First-principles data

Within HSE06, tetragonal AgAuZnSiTe4 [I-4] is found to have a calculated smallest direct gap of 0.634 eV.

Al7Sb5As2 [R3m] (+2% biaxial strain in the (0001) plane, other dimensions held) was studied in TPSSh, where its calculated smallest direct gap equals 1.106 eV.

Ba2Ge2AsP3 [C2] (+1.6% uniaxial strain along [001], other dimensions held) was studied in TASK, where its calculated smallest direct gap equals 1.516 eV.

Measurements on unstrained LuVO4 (I41/amd) find a band gap of 3.8 eV (single crystal). zircon-type LuVO4 (-1% uniaxial strain along [110]) was studied in DD-PBE0, where its calculated smallest direct gap equals 4.928 eV.